compound & symmetry & system & functional & remark & isotropic ⁶⁹Ga hyperfine coupling a [MHz] & axial ⁶⁹Ga hyperfine coupling b (A∥ = a + 2b) [MHz] \\
\hline
β-Ga2O3 & No. 12 & Re atom occupying a Ga lattice site (ReGa), charge +2, spin 1, on the Ga site with 6 O at a mean 2.00 Å, about C1 symmetry, nucleus: Ga with 6 O at 1.90 to 2.12 Å, 3.13 Å from the atom with the most spin & r²SCAN on HSE06 geometries & the isotropic part lacks core polarization; in a test radical the isotropic part was over 25% off the all-electron value & 82.1 & 2.29 \\
wurtzite GaN & P63mc & Ca on Ga's site next to Sc on Ga's site, charge 0, spin 1/2, about C1 symmetry, nucleus: Ga with 4 N at 1.92 to 1.99 Å, 1.99 Å from the atom with the most spin & DD-PBE0 on HSE06 geometries & the isotropic part lacks core polarization & -78.3 & -2.00 \\
As1 Ga1 & - & Cr atom occupying a Ga lattice site (CrGa), charge -1, spin 2, about Cs symmetry, nucleus: Ga with 4 As at 2.43 to 2.47 Å, 3.99 Å from the atom with the most spin, mean of 2 alike & HSE06 & the isotropic part lacks core polarization & 27.8 & 0.64 \\
Ga1 P1 & - & defect pair of a N atom occupying a P lattice site and an O atom occupying a P lattice site (NP–OP), charge 0, spin 1/2, about Cs symmetry, nucleus: Ga with 1 N at 2.02 Å and 3 P at 2.38 to 2.40 Å, 3.35 Å from the atom with the most spin & PBEsol on HSE06 geometries & the isotropic part lacks core polarization & 109 & 4.42 \\